gaseous BrO2, name: bromine dioxide / ωB97M-V//ωB97X-D3(BJ) / O 2p share of the extra electron's orbital in the relaxed anion: 64 % / Br 4p share of the extra electron's orbital in the relaxed anion: 33 % / root-mean-square radius of the extra electron's orbital in the relaxed anion: 1.6 Å
gaseous Sn(OMe)4, name: tetramethoxotin / ωB97M-V//ωB97X-D3(BJ) / O 2p share of the extra electron's orbital in the relaxed anion: 34 % / Sn 5s share of the extra electron's orbital in the relaxed anion: 28 % / Sn 5p share of the extra electron's orbital in the relaxed anion: 24 % / C 2p share of the extra electron's orbital in the relaxed anion: 4 % / root-mean-square radius of the extra electron's orbital in the relaxed anion: 2.0 Å